Ag2Zn3Ga2 (space group C2/m), (001) surface, 19.6 Å film
functional: PBEsol
calculated energy gap: 0.0 eV

TaMoNiAl (space group F-43m), (110) surface, 4.3 Å film
functional: r²SCAN
average nearest-neighbour interatomic distance: 2.477 Å
separation of the film's two opposite outermost atomic planes: 2.429 Å
shortest interatomic distance: 2.458 Å

fcc Cu, substitutional Ga (Ga_Cu), 1 of 27 replaced
functional: r²SCAN
lattice parameter a: 3.587 Å
⟨d_NN⟩ (dopant site, 12-fold coordination): 2.551 Å
relative change in volume per atom: 0.814 %

Ti3Ru (space group Fm-3m), (110) surface, 11.0 Å film
functional: PBEsol
density of states N(E) averaged over approximately E_F ± 0.2 eV: 1.600 states/eV per atom
spin polarization near E_F: -4.10 %
largest atomic spin magnetic moment: 0.713 Bohr magnetons